triclinic CuMg2O6Te (space group P1); r2SCAN+U; average QTAIM charge of Cu: 1.28 e; average QTAIM charge of Mg: 1.76 e; average QTAIM charge of Te: 3.40 e; average QTAIM charge of O: -1.37 e
IrHf$_{3}$Si$_{3}$ (space group C2/m); DFT-r2SCAN; L* (CIELAB colour): 74; a* coordinate in CIELAB color space: 0.00; CIELAB b*: 1; chroma (C*$_{ab}$): 1
Ba6Pd2AgAu (space group R3); DFT-r2SCAN; bulk elastic modulus: 21 GPa
Ir$_{3}$ScB (space group Pm$\bar{3}$m); DFT-r2SCAN; elastic tensor component C$_{11}$: 508 GPa; elastic tensor component C$_{12}$: 132 GPa; elastic tensor component C$_{44}$: 103 GPa
HgC2NH2I2 (space group P-1); r2SCAN+rVV10 shifted to the HSE06 gap; threshold energy for direct absorption of 1 per micrometer: 3.50 eV; calculated optical absorption onset relative to E$_{g}$: 0.16 eV; threshold energy for direct absorption of 10 per micrometer: 3.81 eV; coefficient of direct absorption for 589 nm light: 0.00 per μm; ideal solar cell efficiency for a 0.5 μm thick absorber with direct absorption only: 1.2 %
Sn$_{2}$AgRhLa (space group P4/nmm); DFT-r2SCAN; plasma frequency: 4.44 eV; √⟨v_F²⟩: 6.21 ×10⁵ m/s; ρ$_{0λ}$ product: 16.2 ×10⁻¹⁶ Ω m²; smallest intraband plasma frequency: 3.31 eV; plasma frequency along the direction where it is highest: 4.90 eV; product of bulk resistivity and mean free path (ρ$_{0λ}$) along the optimal axis: 13.4 ×10⁻¹⁶ Ω m²
SnLa$_{6}$S$_{5}$ (space group C2/m); r2SCAN+rVV10; Sn 5p-band center vs. E$_{F}$ (occupied states): -1.48 eV; S 3p orbital occupancy per atom: 4.5; S 3p-band center vs. E$_{F}$ (occupied states): -4.48 eV
C$_{12}$H$_{10}$CuN$_{4}$O$_{4}$ (space group P2$_{1}$/c); r2SCAN+rVV10; N 2p orbital occupancy per atom: 2.5; barycentre of the filled part of the N 2p band referenced to the valence band edge E$_{v}$: -5.92 eV; H 1s orbital occupancy per atom: 0.7; barycentre of the filled part of the H 1s band referenced to the valence band edge E$_{v}$: -5.80 eV
Na3Cd2AuO6 (space group C2/m); DFT-r2SCAN; distance between the nearest gold and oxygen atoms: 2.03 Å; distance between the nearest cadmium and oxygen atoms: 2.30 Å; distance between the nearest sodium and oxygen atoms: 2.34 Å
SrBaS$_{2}$ (space group R$\bar{3}$m); r2SCAN+rVV10; average QTAIM charge of Ba: 1.45 e; average QTAIM charge of Sr: 1.53 e; average QTAIM charge of S: -1.49 e
Bi$_{4}$SiSe$_{7}$ (space group P$\bar{3}$m1); r2SCAN+rVV10; effective mass of electrons in the (001) plane: 0.16 m0; electron effective mass along c: 1.6 m0
Sn$_{6}$ScSr$_{3}$ (space group R$\bar{3}$c); DFT-r2SCAN; average Bader volume of Sr: 20.3 Å3; average Bader volume of Sc: 14.2 Å3; average Bader volume of Sn: 37.9 Å3